trigonal SbNbAs2Cl2 (space group P3m1)
functional: PBE+D3(BJ)
density of electronic states g(E) within roughly 0.2 eV on either side of the Fermi level: 0.697 states/eV per atom

tetragonal LaRu2Si2 (space group I4/mmm)
functional: DFT (LDA)
density of electronic states g(E) within roughly 0.2 eV on either side of the Fermi level: 0.444 states/eV per atom

Pb2InN (space group Cmcm)
functional: DFT-r2SCAN
density of electronic states g(E) within roughly 0.2 eV on either side of the Fermi level: 0.381 states/eV per atom

Ni2ZnC (space group Fm-3m)
functional: DFT-PBEsol
density of electronic states g(E) within roughly 0.2 eV on either side of the Fermi level: 0.761 states/eV per atom
average Fermi velocity: 3.118 10⁵ m/s

trigonal HfZrTiN3 (space group P3m1), biaxially strained by +3% in the (0001) plane
functional: DFT-PBEsol
remark: doubtful: the k-mesh, or the interpolation on it, may be too coarse
density of electronic states g(E) within roughly 0.2 eV on either side of the Fermi level: 0.354 states/eV per atom

Fe2CoPd3Ni2 (space group Pmmm)
functional: DFT-PBEsol
density of electronic states g(E) within roughly 0.2 eV on either side of the Fermi level: 0.595 states/eV per atom
spin polarization near E_F: -53.50 %
largest local magnetic moment (spin contribution): 2.967 Bohr magnetons

cubic Be2HfCo (space group Fm-3m)
functional: DFT-PBEsol
density of electronic states g(E) within roughly 0.2 eV on either side of the Fermi level: 0.448 states/eV per atom
average Fermi velocity: 4.318 10⁵ m/s
modulus of rigidity (Hill average): 37.00 GPa
VRH-averaged elastic modulus E: 103.2 GPa
C11: 179.2 GPa
C12: 154.8 GPa

body-centered cubic nickel, pressurized to 10 GPa
functional: DFT-PBEsol
density of electronic states g(E) within roughly 0.2 eV on either side of the Fermi level: 1.739 states/eV per atom
average Fermi velocity: 3.040 10⁵ m/s